Formula & Case & Method & Volume [Å³ per atom] \\
\hline
4H-stannic sulfide & (0001) plane strained biaxially by -1% & DFT (LDA) & 21.7 \\